{"formula": "Fe12Al3Ga", "sg": "Imm2", "xc": "PET-OMat-S (machine-learned potential)", "enthalpy of formation [eV atom⁻¹]": -0.16}
{"formula": "CdHg2SSe2(100) surface", "sg": "Cmc21", "case": "19.2 Å film", "xc": "DFT (PBEsol)", "electron affinity (EA) [eV]": 5.05}
{"formula": "Ti2Rh6B(111) surface", "sg": "Fm-3m", "case": "9.0 Å film", "xc": "HISS", "calculated band gap E_g [eV]": 0.00}
{"formula": "Nb2Ni2GeSi", "sg": "Pmc21", "case": "(110) surface, 9.8 Å film", "xc": "DFT-LDA", "D(E) averaged from about 0.2 eV below to about 0.2 eV above E_F [states/eV per atom]": 0.775}
{"formula": "Pd5SnSe2", "case": "neutral Se monovacancy in a sheet, 32-atom cell", "xc": "HSE06 hybrid DFT", "calculated occupied-unoccupied gap [eV]": 0.000}
{"formula": "Mg3Pt3Al2", "sg": "P63/mcm", "case": "neutral Al monovacancy, 32-atom cell, from the pure elements", "xc": "r2SCAN meta-GGA", "remark": "doubtful", "formation energy [eV]": 2.37}
{"formula": "Cs2MnF5", "sg": "P4/mmm", "case": "Cd substituting for Mn, 1 in 4", "xc": "r2SCAN meta-GGA", "remark": "not the ground state", "total magnetization of the cell [Bohr magnetons]": 11, "maximum local spin moment [Bohr magnetons]": 3.296}
{"formula": "In2TeS", "case": "Se substituting for S in a sheet, 1 in 9", "xc": "r2SCAN+rVV10", "remark": "doubtful", "electron affinity (EA) [eV]": 4.59}
{"formula": "NiCuSn2", "sg": "P-3m1", "case": "In substituting for Sn, 1 in 18", "xc": "r2SCAN meta-GGA", "ΔE_sub [eV]": 0.07}
{"formula": "T2-Ta5B2Si", "case": "neutral Ta monovacancy (9-fold site), 32-atom cell", "xc": "r2SCAN meta-GGA", "mean radial shift ⟨Δr⟩ of the defect's first neighbours (negative if inward) [angstrom]": -0.024, "largest displacement magnitude among host-lattice atoms [angstrom]": 0.165}
{"formula": "Ba2AuSb", "sg": "Fm-3m", "xc": "HSE06 hybrid DFT", "longitudinal sound velocity v_l (polycrystalline) [km s⁻¹]": 2.890, "polycrystalline transverse sound velocity [km s⁻¹]": 1.655, "θ_D^el [K]": 166.6}
{"formula": "FeCuAl(100) surface", "sg": "P4/nmm", "case": "4.4 Å film", "xc": "r2SCAN meta-GGA", "D(E) averaged from about 0.2 eV below to about 0.2 eV above E_F [states/eV per atom]": 0.523, "spin polarization P close to the Fermi level [%]": -26.32, "maximum local spin moment [Bohr magnetons]": 3.042}